Calculated properties

[HSE06 + SOC] AuGe₂S₂ [C2/m]: relaxation-time-normalized electrical conductivity of the undoped crystal along its most conductive axis at 300 K = 260 ×10¹⁸ per Ω m s, relaxation-time-normalized electrical conductivity of the undoped crystal along its most conductive axis at 600 K = 260 ×10¹⁸ per Ω m s, relaxation-time-normalized electrical conductivity of the undoped crystal along its most conductive axis at 900 K = 260 ×10¹⁸ per Ω m s, relaxation-time-normalized conductivity at 300 K (undoped, second-highest principal value) = 110 ×10¹⁸ per Ω m s, relaxation-time-normalized conductivity at 600 K (undoped, second-highest principal value) = 110 ×10¹⁸ per Ω m s, relaxation-time-normalized conductivity at 900 K (undoped, second-highest principal value) = 100 ×10¹⁸ per Ω m s
[r2SCAN+rVV10 and r2SCAN] Cd5TeS4 [I-4m2]: elastic constant C11 = 86.4 GPa, elastic constant C12 = 38.6 GPa, elastic constant C13 = 52.4 GPa, elastic constant C33 = 65.0 GPa, elastic constant C44 = 21.0 GPa, elastic constant C66 = 9.4 GPa
[r2SCAN+rVV10] AuAl5Te8 [P-42m]: one-dimensional r.m.s. amplitude of vibration of gold atoms at 0 K = 0.049 Å, one-dimensional r.m.s. amplitude of vibration of aluminum atoms at 0 K = 0.055 Å, one-dimensional r.m.s. amplitude of vibration of tellurium atoms at 0 K = 0.041 Å
[r2SCAN] La₅SrF₁₇ [P1]: peak center of the strongest Raman line = 393 cm^-1, percentage of the total Raman spectral area in the strongest line = 8, Raman efficiency (strongest line) = 7.6 ×10⁻⁹ per cm per sr, Raman efficiency (total) = 91 ×10⁻⁹ per cm per sr, isotropic average of the electronic dielectric tensor = 2.63
[HSE06] maricite-type VMgAgO₄: ion-clamped dielectric constant = 4.01, refractive index = 2.00, optical anisotropy Δn = 0.095, reflectivity below the band gap = 0.111, electronic dipole polarizability = 10.0 Å³ per formula unit
[r2SCAN] TaScCa₂O₆ [P2₁/m]: maximum phonon frequency = 828 cm^-1, first moment of the normalized phonon density of states = 340 cm^-1, first-moment Debye temperature = 652 K, maximum phonon gap width Δω_max = 109 cm^-1, zero-point energy correction = 63.2 meV per atom, gravimetric heat capacity at constant volume (298 K) = 0.487 kJ/(kg K)
[r2SCAN] GaIn₇O₁₂ [C2/c]: highest polar LO phonon frequency = 629 cm^-1
[r2SCAN] TiP [P6₃/mmc]: electrical resistivity along the a axis at 300 K = 24 micro-ohm cm, resistivity ρ_c at T = 300 K = 36 micro-ohm cm